Computed values

Q: What does DFT (PBEsol) give for ordered Ba1.5Ca0.5Mg (space group #123)?
A: The ρλ product along [001] is 39.40 10⁻¹⁶ Ω m², the Poisson's ratio νH in the Hill approximation is 0.232, the polycrystalline longitudinal elastic wave velocity vl is 2.979 km s⁻¹, the vt (polycrystal) is 1.760 km s⁻¹ and the elastic-constant Debye temperature TD is 165.8 K.

Q: What does DFT (r2SCAN) give for BaMgAg (space group #139)?
A: The ρλ product along [001] is 46.24 10⁻¹⁶ Ω m².

Q: What does vdW-DF2 give for Ni2AgAl3 (space group #123)?
A: The ρλ product along [001] is 9.253 10⁻¹⁶ Ω m².

Q: What does DFT (r2SCAN) give for MgYZr2C (space group P4/mmm)?
A: The ρλ product along [001] is 19.86 10⁻¹⁶ Ω m².

Q: What does DFT (PBEsol) give for Sr2Ag (space group #139)?
A: The ρλ product along [001] is 16.17 10⁻¹⁶ Ω m².

Q: What does DFT (r2SCAN) give for TaW2Ti2 (space group I4/mmm)?
A: The ρλ product along [001] is 12.47 10⁻¹⁶ Ω m².

Q: What does DFT (r2SCAN) give for SrRuCoAs2 (space group #119)?
A: The ρλ product along [001] is 38.15 10⁻¹⁶ Ω m².

Task: estimate the DFT (PBEsol) result for MoNiGe2 (space group #99).
Answer: ρλ product along [001] 30.11 10⁻¹⁶ Ω m²

Task: estimate the DFT (PBEsol) result for LaYGa2Ge2 (space group #164) (remark: doubtful: the cell's symmetry or starting geometry may have kept it from a lower structure).
Answer: ρλ product along [001] 34.40 10⁻¹⁶ Ω m²

Q: What does DFT (PBEsol) give for Sc2Al3Ge (space group #166)?
A: The ρλ product along [001] is 26.11 10⁻¹⁶ Ω m², the Poisson's ratio νH in the Hill approximation is 0.195, the polycrystalline longitudinal elastic wave velocity vl is 6.989 km s⁻¹, the vt (polycrystal) is 4.301 km s⁻¹ and the elastic-constant Debye temperature TD is 545.3 K.

Q: What does DFT (PBEsol) give for PdAu2InSb2 (space group #115)?
A: The ρλ product along [001] is 19.78 10⁻¹⁶ Ω m².

Task: estimate the DFT (r2SCAN) result for Ag2ScGe (space group P4/mmm).
Answer: ρλ product along [001] 8.419 10⁻¹⁶ Ω m²